Calculated properties

a tunnelling model on r2SCAN (VASP, relaxed) gives the Sb impurity occupying Si site 1 in the amorphous Ni$_{0.50}$Si$_{0.50}$ contact film on Si (sample 3, neighbouring atoms: 1 Ni and 3 Si) a log10 of the specific contact resistivity in Ω·cm² of -9.00.
r2SCAN (VASP, relaxed, spin orbit: False) predicts that the tin interstitial at site 2 (1 Ti and 6 Si neighbours) in an amorphous Ti$_{0.50}$Si$_{0.50}$ contact layer on silicon (sample 4) has a segregation energy relative to the bulk of 0.195 eV, a change in electron Schottky barrier height of 0.202 eV and an added volume ΔV from the dopant of 25.9 Å3.
OrbMol (a learned potential, on PBE0 structures) gives the insertion of GaCl into the H$_3$Si–PH$_2$ bond a precursor complex binding energy of 17.26 kJ/mol and a reaction energy ΔE of -33.94 kJ/mol.
a tunnelling model on HSE06 (VASP, unrelaxed) gives C for Ge in plane 2 (site 5, with 3 Ge and 1 Si as neighbours) at a contact of amorphous Ti0.50(Si,Ge)0.50 on Si0.5Ge0.5, wide sample 9 a log10 of the specific contact resistivity in Ω·cm² of -8.50.
HSE06 + SOC predicts that a-Ti$_{0.50}$(Si,Ge)0.50/Si$_{0.5}$Ge$_{0.5}$ contact sample #4 with Si-site P (plane 1, site #1, neighbors 2 × Ti, 1 × Ge, 3 × Si) has a segregation energy relative to the bulk of -0.978 eV and a change in electron Schottky barrier height of -0.0464 eV.
PET-MAD (a learned potential, unrelaxed) predicts that Se for Si in the film (site 10, with 4 Ti and 2 Si as neighbours) at a contact of amorphous Ti0.50Si0.50 on Si, sample 18 has a segregation energy relative to the bulk of -2.18 eV.
PET-MAD (a learned potential) predicts that the Mo Σ11(332) grain boundary with S substituted at the tight site in a 2-fold supercell has a mean segregation energy ΔE$_{seg}$ per point defect of -1.67 eV and a grain boundary expansion of 0.338 angstrom.
BEEF-vdW (VASP, free layers: 2, k points: 12, layers: 4) gives oxygen adsorbed on Rh(111) strained by +3.5% an O adsorption energy at 1/4 ML coverage of -1.91 eV, a differential O adsorption energy from 1/4 to 1/2 ML of -1.38 eV and an E$_{ads}$(O) from 1/2 to 1 ML of -0.893 eV.
r2SCAN (CP2K, on a learned potential's structure) predicts that the O-to-O hop of magnesium past substitutional Sn on the Si⁴⁺ site in model B of the Si(110)–SiO$_2$ interface (Si–O–Si bond angles 139° and 128° around site 23) has a final-state energy relative to the initial state of the hop of 2.28 eV and a migration energy barrier of 2.76 eV.
HSE06 (VASP, free layers: 2, k points: 12, layers: 4) gives oxygen adsorbed on Ag(111) an O adsorption energy at 1/4 ML coverage of 0.16 eV and a work function change at 1/4 ML of 1.4 eV.
OrbMol (a learned potential, on PBE0 structures) gives the insertion of Al(CH3) into H3Si-SnH3 an activation barrier for insertion of 79.43 kJ/mol, a reaction energy ΔE of -60.82 kJ/mol and a S–T gap of the attacking species of 135.27 kJ/mol.
PET-MAD (a learned potential) gives the (510) Σ13 coincidence-site-lattice boundary of tungsten with an interstitial sulfur atom in hole 1 a mean segregation energy ΔE$_{seg}$ per point defect of -3.38 eV and a grain boundary expansion of 0.491 angstrom.
PET-MAD (a learned potential) predicts that the +3%-strained Ru(1 ML)/Re(0001) surface with adsorbed oxygen has an O adsorption energy at 1/4 ML coverage of -3.81 eV, a differential O adsorption energy from 1/4 to 1/2 ML of -3.45 eV, an E$_{ads}$(O) from 1/2 to 1 ML of -2.66 eV and an ω$_⊥$ of adsorbed O at θ = 1/4 ML of 462 cm⁻¹.
PET-MAD (a learned potential) gives boron migrating across the O–Si(IV)–O unit around site 24 at a thick, rough interface between Si(001) and SiO$_2$ (model C, total charge +1, 136° and 125° Si–O–Si bridges) a final-state energy relative to the initial state of the hop of -0.365 eV and a migration energy barrier of 2.18 eV.
a tunnelling model on r2SCAN (VASP, relaxed) predicts that C substituting for Si in atomic layer 1 of the interface between amorphous Ni$_{0.50}$Si$_{0.50}$ and Si (site 3, coordinated by 1 Ni and 3 Si, sample 3) has a log10 of the specific contact resistivity in Ω·cm² of -8.78.
MP2 (Psi4) gives F(H$_3$C)(H$_3$SiO)Si-OCH$_2$F (CH$_2$O elimination) an E$_a$ of 1.506 eV and an energy of reaction of 0.010 eV.